Crystal, Space group, System, Theory, Remark, Result
zircon-type hafnium orthosilicate, -, "silicon–oxygen divacancy, charge -3, spin 1/2, about Cs symmetry, nucleus: O with 2 Hf at 1.92 to 1.98 Å, 4.51 Å from the atom with the most spin", r²SCAN on HSE06 geometries, -, quadrupole coupling eQVzz/h of ¹⁷O 1.59 MHz; net spin on the atom (in its Voronoi cell) 0.038 electrons
CH2N(a) → CH2(a) + N(a) on the Al-terminated (110) face of Al3Ta, -, -, optB88-vdW//rev-vdW-DF2, the same calculation in rev-vdW-DF2 missed its lab check, activation barrier from the adsorbed reactant 1.21 eV
chlorine–tellurium neutral-atom pair in isolation, -, "lowest electronic state found, relative to the separate atoms", scalar-relativistic r²SCAN, not checked against measurements, interaction energy (1.2 Å apart) 71.11 eV; interaction energy (1.3 Å apart) 46.98 eV; interaction energy (1.4 Å apart) 30.09 eV; interaction energy (1.5 Å apart) 18.48 eV; interaction energy (1.6 Å apart) 10.62 eV; interaction energy (1.8 Å apart) 1.976 eV
the aqueous equilibrium [ZrCl2(OH)2(H2O)2] + Cl⁻ + H⁺ ⇌ [ZrCl3(OH)(H2O)2] + H2O, -, -, ωB97M-V/SMD//B3LYP-D4 with 12 explicit outer waters, "not checked against measurements, and ωB97M-V/SMD's mean absolute error on binding constants is 1.8 log units", log10 of the equilibrium constant at 25 °C -0.3; standard Gibbs energy of reaction at 25 °C 1.9 kJ/mol
amorphous HfO2 with 6.7 OH per 100 Å² of surface, -, "reaction [C5H7O2]* + Hf(MeCp)2Me(OMe) → Me* + [C5H7O2]Hf(MeCp)2(OMe)* (Hf(MeCp)2Me(OMe) = methoxo(methyl)bis(methylcyclopentadienyl)hafnium) at a full inhibitor layer of acetylacetone (enol) (bound by Hacac + OH* → C5H7O2* + H2O; 3.3 per nm²), less one molecule per cell,, 1.19 nm² cell, gas at 10 Pa", transition-state theory on r²SCAN+rVV10, "not checked against measurements; a product has no bond to the surface, and might desorb; one patch of a glass that a learned potential made; the product can fall back, so it assumes a further step that takes 1 s; with estimated vibrations", "log10 of the net rate per site in s⁻¹, ignoring competing reactions (150 °C) -23.6; log10 of the net rate per site in s⁻¹, ignoring competing reactions (250 °C) -21.3; log10 of the net rate per site in s⁻¹, ignoring competing reactions (350 °C) -20.7"
gas-phase dissociative electron attachment e⁻ + Cu(acac)(PF3) → Cu(PF3) + acac⁻, -, acac: acetylacetonato, PBE0-D3(BJ)//ωB97X-D3(BJ), not checked against measurements, thermochemical threshold energy at 0 K 1.70 eV
Si dangling bond back-bonded to three Si atoms near the HfO2/Si(001) interface, -, "0.6 Å into the Si from interface 1, the upper (001) face of Si against HfO2, total charge 0, reaction: Si• + H2O → Si-OH + H", LC-ωPBE, "one path at one site in one model; the released atom ends up bonded, not free; an end point may not be fully relaxed; more than one step, with one saddle converged; not checked against measurements", energy of the transition state relative to the neutral dangling bond alone and H2O in the gas 1.48 eV
bare Cu(111) slab, -, "reaction [C4H9O3P]H* + Hf(NEtMe)4 → [C4H9O3P]Hf(NEtMe)3* + HNEtMe (Hf(NEtMe)4 = tetrakis(ethylmethylamido)hafnium) at a full inhibitor layer of butylphosphonic acid (bound by BuPO3H2 → PC4H10O3* + ½ H2; 5.4 per nm²), less one molecule per cell,, 1.48 nm² cell, gas at 10 Pa", transition-state theory on r²SCAN+rVV10, "not checked against measurements; a chelated product may be lower; a product has no bond to the surface, and might desorb; an unconfirmed saddle; the reference layer relaxed to a lower form; with estimated vibrations", log10 of the reverse rate constant in s⁻¹ (250 °C) 2.6
zirconium monosilicide, No. 63, complex of one Si atom on an Zr site and one Zr vacancy, RPBE, the same calculation in r2SCAN missed its lab check on diffusion in compounds; a lower path may exist, "migration barrier (along c) 2.56 eV; activation energy of diffusion, formation plus migration (along c, stoichiometric crystal at 300 °C) 7.38 eV; migration barrier counted from the lowest metastable state on its path (along c) 2.49 eV"
a-InGaZnO (In:Ga:Zn = 1:3:6), -, "Zn atom (neighbours O at 1.88, 1.88 and 1.90 Å; nearest metal Zn at 2.80 Å; 1.69 Å from the defect) at an O vacancy holding one H (charge 0; as H on metal; the missing O was bonded to 1 Ga and 3 Zn; nearest metals Zn at 1.6 Å, Zn at 1.7 Å, Zn at 1.8 Å, Zn at 3.5 Å and Zn at 3.5 Å)", DFT-r2SCAN, a learned potential made the glass; this form is never the stable one in HSE06, net s spin on the atom (in its PAW sphere) -0.003 electrons; net p spin on the atom (in its PAW sphere) 0.006 electrons; net d spin on the atom (in its PAW sphere) 0.015 electrons
the gas-phase dissociative electron attachment e⁻ + CuHF → CuH + F⁻, -, -, r²SCAN-D4//ωB97X-D3(BJ), not checked against measurements, thermochemical threshold energy at 0 K 0.23 eV
Si–O bond cleavage in Si(OSiH3)3-OSiH3 (a cluster model of SiO2) by OH⁻ in aqueous solution, -, "3 further explicit waters, etchant at 1 mol/L, associative path", r²SCAN-D4/SMD//B3LYP-D4, this method missed its lab check, "Gibbs energy barrier at 25 °C (largest rise from the reactants or any minimum reached first) 52.7 kJ/mol; log10 of the Eyring rate per bond in s⁻¹ (25 °C, 1 mol/L of etchant) 3.6"
AlHCl2(ads) on Mo(110), -, -, rev-vdW-DF2, "some starts fell apart, so it may be short-lived", shortest bond from adsorbate Al to surface Mo 2.56 Å; shortest bond from adsorbate Cl to surface Mo 2.77 Å; shortest bond from adsorbate H to surface Mo 1.91 Å; longest Al-Cl bond length within the adsorbate 2.20 Å; Al-H bond length within the adsorbate 1.74 Å
"Mo(NH)Br_ads → MoBr_ads + NH_ads on Mo2N(001) (β phase, Mo/N surface termination)", -, -, harmonic transition-state theory on r²SCAN+rVV10//rev-vdW-DF2, the same calculation in rev-vdW-DF2 missed its lab check on barriers; the surface itself rearranges; a much lower path may exist, "log10 of the forward rate constant in s⁻¹ (200 °C) -1.0; log10 of the forward rate constant in s⁻¹ (300 °C) 1.4; log10 of the forward rate constant in s⁻¹ (400 °C) 3.1; log10 of the backward rate constant in s⁻¹ (300 °C, per site at unit coverages) 7.0"
short-circuited Ru(0001)/Hf0.5Zr0.5O2(111)/Ru(0001) capacitor with a polar Pca2_1 film, -, "6 cation planes thick, ordered alloy, hcp Ru strained to fit the film, abrupt single-domain model, polarization counted from cubic fluorite, polarized from bottom to top, with one added H atom in the top electrode, one per 45 Å², neutral cell", PBEsol on r²SCAN+rVV10 geometries, not checked against measurements, "formation energy of the added H (relative to H2 at 0 K, uncorrected) -0.07 eV"
MgO, Fm-3m, Ti on Mg's site, DFT-HSE06, this method missed its lab check on levels, zero phonon line (electron capture at charge +2) 3.48 eV; relaxation energy (electron capture at charge +2) 1.32 eV; mean phonon energy (electron capture at charge +2) 82 meV; lower bound on the Huang Rhys factor (electron capture at charge +2) 16.1; classical barrier to nonradiative capture (electron capture at charge +2) 0.88 eV; emission peak if radiative (electron capture at charge +2) 2.16 eV